clean Si0.5Ge0.5(100)-p(2×2) with buckled dimers, C atom (bonded to 2 H, C and S) of intact adsorbed EtSH, surface coverage 0.82 nm⁻²
functional: r²SCAN ΔSCF on r²SCAN+rVV10 geometries
remark: its lab check passed, but had no case like this; one random arrangement of the alloy; less sure, as electrons probably drifted into a level that the hole pulls down
C 1s core ionization energy (relative to the vacuum level of the surface with no adsorbate, calibrated using one experimental peak): 290.66 eV

gallium zinc oxide (amorphous, 2 Ga per 1 Zn), O atom (of a hydroxyl; neighbours Ga at 1.84 Å (which has 4 O), Ga at 1.92 Å (5 O); H at 0.993 Å; 0.99 Å from the defect) at interstitial H (charge +1; as a hydroxyl; nearest metals Ga at 2.3 Å, Ga at 2.4 Å, Ga at 2.6 Å, Ga at 3.3 Å and Ga at 3.3 Å), 1 eV broadening applied, energy calibrant: measured ZnO peak
functional: LAK with a full core hole on r²SCAN geometries
remark: such values missed their lab check; a learned potential made the glass
leading-edge position of the O K-edge XAS at σ_abs = 0.25 Mb: 534.23 eV
O K-edge XAS intensity-weighted average energy (IWAE, 528–548 eV): 539.99 eV
1st peak energy in O K-XANES (of 2 peaks): 536.4 eV
O K-edge absorption peak energy (2nd of 2 peaks): 540.3 eV

dissociative (e,2e) reaction of gas-phase HfF4(PH3) leading to neutral HfF3(PH3) and the F⁺ ion
functional: CCSD(T)//ωB97X-D3(BJ)
remark: not checked against measurements
thermodynamic threshold (T = 0 K): 24.37 eV

loss of one H atom from adsorbed CH2CH2NH2 to the Co/Si-terminated CoSi2(110) surface, leaving CHCH2NH2* and H*
functional: r²SCAN+rVV10//rev-vdW-DF2
remark: the same calculation in rev-vdW-DF2 missed its lab check
transition-state energy relative to the adsorbed reactant: 0.83 eV

amorphous indium gallium zinc oxide with an atomic ratio of In:Ga:Zn = 2:1:1, O atom (bonded to 1 In, 1 Ga and 1 Zn; 3.14 Å from the defect) at interstitial H (charge -1; as H on metal; nearest metals In at 1.8 Å, In at 2.7 Å, Zn at 2.8 Å, Zn at 2.9 Å and Zn at 3.5 Å)
functional: r²SCAN
remark: such values missed their lab check; a learned potential made the glass; usually not the lowest form at this charge; the sign means little, as η is near 1
oxygen-17 quadrupolar coupling C_Q: -5.13 MHz
asymmetry ηQ of the quadrupole coupling tensor: 0.94

ZB gallium arsenide, Te at the As position adjacent to Si at the As position, charge 0, Cs symmetry, local vibrational mode: the 3rd highest of 3, mainly a stretch of Ga-Si
functional: PBEsol at r²SCAN's lattice
vibrational wavenumber in the harmonic approximation using a cell with 64 sites and a single k point: 369 cm^-1

tetragonal rutile tin dioxide, Sn vacancy adjacent to Nb at the Sn position, charge state -2, total spin 1/2, approximate point group C1
functional: DD-PBE0 on HSE06 geometries
N↑ − N↓ summed over all Nb atoms: 0.00 electrons
N↑ − N↓ summed over all O atoms: 1.01 electrons
N↑ − N↓ summed over all Sn atoms: -0.01 electrons

near-interface O vacancy holding 2 F atoms at Al2O3 on (0001)-oriented 4H-SiC, a-Al2O3, 0.8 Å from interface 1 with the Si-terminated (0001) face of 4H-SiC
functional: HISS
remark: one site in one model; includes a wider rearrangement of the stack; not checked against measurements
binding energy of 2 F relative to free atoms (positive = bound), in charge state 0 before and after: 11.23 eV
binding energy (positive if bound) relative to 2 free F atoms (Fermi level at mid-gap of 4H-SiC): 11.23 eV
binding energy (positive if bound) relative to 2 free F atoms (Fermi level at the CBM of 4H-SiC): 11.23 eV

gas-phase ligand exchange between TaH(CH3)2Cl2 and SiH4 to form TaH2(CH3)Cl2 and SiH3CH3
functional: CCSD(T)//ωB97X-D3(BJ)
remark: not checked against measurements; its basis overbinds saddles with such heavy atoms, so the barrier is probably too low
298 K activation enthalpy for the singlet channel measured from the separated-reactant asymptote: 85.7 kJ mol⁻¹

indium gallium oxide (amorphous, 2 In per 1 Ga), O atom (bonded to 2 In and 1 Ga; 3.87 Å from the defect) at an O vacancy (charge +2; the missing O was bonded to 4 In; nearest metals In at 2.3 Å, In at 2.3 Å, In at 2.5 Å, In at 2.7 Å and Ga at 3.8 Å)
functional: r²SCAN
remark: not checked against measurements; a learned potential made the glass; without the cell's charged background, about 0.2 eV higher per unit of positive charge; with the core hole its sign may differ
initial-state chemical shift of the O 1s binding energy from its mean in the defect-free film: 0.23 eV
O 1s binding energy shift in the initial-state approximation, relative to the same atom without the defect: 0.52 eV

aqueous cleavage of the Si-O bond of SiF3-OAs(OH)2 (a cluster model of arsenic-doped oxide) by water (helped by H3PO4), extra explicit waters: 3, etchant: 1 M, mechanism: associative
functional: r²SCAN-D4/SMD//B3LYP-D4
remark: this method missed its lab check
complexation free energy at 25 °C (reactant complex minus separated reactants): 10.8 kJ mol⁻¹

indium zinc oxide (amorphous, 5 In per 1 Zn), O atom (bonded to 4 In; 3.72 Å from the defect) at an O vacancy holding one H (charge +1; as H on metal; the missing O was bonded to 4 In; nearest metals In at 2.0 Å, In at 2.3 Å, In at 2.5 Å, In at 2.9 Å and Zn at 3.4 Å)
functional: HSE06 on r²SCAN geometries
remark: such values missed their lab check; a learned potential made the glass; the sign means little, as η is near 1
oxygen-17 quadrupolar coupling C_Q: -2.96 MHz

gaseous ZrCl4(NCMe), name: (acetonitrile)tetrachlorozirconium
functional: CCSD(T)//ωB97X-D3(BJ)
remark: not checked against measurements
vertical ionization potential: 10.85 eV
adiabatic ionization potential: 9.76 eV
EA_vert: 0.62 eV
E(neutral) − E(anion) at the rearranged anion geometry: 3.27 eV

(0001) surface of β-Si3N4 with OH and NH coverages of 6.0 and 6.0 nm⁻², Zr atom (in C12H33N4Zr; bonded to 4 N, and to O of the surface) of reacted Zr(NEtMe)4 (turned into C12H33N4Zr (with H from the slab, on O)), surface coverage 0.67 nm⁻²
functional: PBEsol ΔSCF on r²SCAN+rVV10 geometries
remark: not checked against measurements; the surface is metastable, as it has a lower form; other products may be lower; less sure for a transition metal in a compound
core-level Zr 3d5/2 binding-energy shift (relative to Zr bonded to 4 N in gaseous Zr(NEtMe)4): 0.49 eV

Ru(0001), with a quarter layer of O in hcp hollows (2×2), band of the antisymmetric N-C stretch of CH3 bonded to N (mixed with the rock of CH3 bonded to N; the higher in wavenumber of 2 such; 2 modes per cell) at the reacting site after the step Hf(NMe2)4 → Hf(NMe2)3* + NMe2*, 1.0 nm² cell
functional: r²SCAN+rVV10
remark: such values missed their lab check in r2SCAN+rVV10; the product may have lower forms
harmonic vibrational frequency (intensity-weighted average): 1156 cm^-1

amorphous In-Zn oxide (In:Zn = 2:1), In atom (bonded to 6 O at 2.13 to 2.35 Å) (the lower in coupling of 2 such), defect-free, quenched sample 3
functional: LAK on r²SCAN geometries
remark: such values missed their lab check, which had only other elements; a learned potential made the glass
¹¹⁵In C_Q: -177 MHz

alpha-quartz SiO2 [P3221], P on Si's site next to a vacancy of Si, net spin 2 μB at charge +1 and 1 μB at charge 0
functional: HSE06
(+/0) defect level above the top of the valence band: 2.49 eV
(+/0) defect level below the bottom of the conduction band: 5.33 eV

(0001) slab in vacuum with 10 cation layers cleaved from bulk wurtzite ZnO (space group P6_3mc), 2×2 lateral cell, O²⁻-rich positive face and O²⁻-deficient negative face, 1 ions each per 36 Å² cell
functional: r²SCAN+rVV10
remark: not checked against measurements; unsure, as the film's gap is nearly or fully closed in r2SCAN+rVV10; rough
ΔE(S→T): 1.9 eV

wet acid-etch step in which aqueous H3O⁺ hydrolyses the Si-O bond of Si(CH2Cl)(CH3)2-OSiH3 (silylated oxide or low-k film cluster model), adduct-free direct pathway, 1 M etchant, 3 added explicit waters
functional: PBE0-D3(BJ)/SMD//B3LYP-D4
remark: this method missed its lab check; probably too high, as the hydronium must stay beside the bond
complexation free energy at 25 °C (reactant complex minus separated reactants): 29.8 kJ mol⁻¹
ΔG(TS) relative to separated reactants (Si–O formation, Si–O scission, H transfer, 25 °C): 101.2 kJ mol⁻¹
free energy of the product complex with respect to the isolated reactants at 25 °C: 44.0 kJ mol⁻¹

alpha-alumina [R-3c], O interstitial adjacent to La at the Al position, charge -1, spin 1/2, about C1 symmetry, nucleus: Al with 6 O at 1.80 to 2.05 Å, 2.41 Å from the atom with the most spin
functional: DD-PBE0 on HSE06 geometries
remark: this charge is never the stable one; the isotropic part lacks core polarization
²⁷Al Fermi contact coupling A_iso: -16.0 MHz
²⁷Al anisotropic hyperfine constant b (A∥ = a + 2b): 0.92 MHz

AlN(10-10) slab with each top Al terminated by a single NH2 and each top N by a single H, N atom (in C6H18N3Sn; bonded to 2 C and Sn; accepting an H bond from N) of the adsorbed product of the step N-H* + Sn(NMe2)4 → N-Sn(NMe2)3* + HNMe2, surface coverage 1.08 nm⁻²
functional: PBEsol ΔSCF on r²SCAN+rVV10 geometries
remark: not checked against measurements; the product may have lower forms
N 1s XPS peak shift in binding energy, referenced to the N site bonded to 2 C and Sn in the gas-phase TDMASn precursor: -1.60 eV

surface reaction Al(CH3)2Cl_ad → Al(CH3)2_ad + Cl_ad on Al-terminated RuAl(100) in the presence of 16.7 coadsorbed O per nm², simulation cell of 1.07 nm² in the surface plane
functional: rev-vdW-DF2
remark: this method missed its lab check on clean surfaces' barriers; the layer has a lower arrangement that the search missed; the surface itself rearranges; counts from the reactant's rearranged layer; it binds differently on the clean surface
change in apparent activation energy relative to the clean surface, both measured from the gas phase: -1.14 eV

the reaction SiH4* + Br* → SiH3* + HBr* on Mo/Si-terminated tetragonal MoSi2(110)
functional: optB88-vdW//rev-vdW-DF2
remark: the same calculation in rev-vdW-DF2 missed its lab check; the top lies below the separated reactants or products
activation barrier with respect to the separately adsorbed reactants: 1.25 eV

loss of one O atom from adsorbed HCOOH to the Mo(321) surface, leaving CHOH* and O*, at a N(CH3)2 precoverage of 3.6 per nm², simulation cell of 1.11 nm² in the surface plane
functional: rev-vdW-DF2
remark: this method missed its lab check on clean surfaces' barriers
transition-state energy relative to the adsorbed reactant: 0.47 eV
change in apparent activation energy relative to the clean surface, both measured from the gas phase: 0.35 eV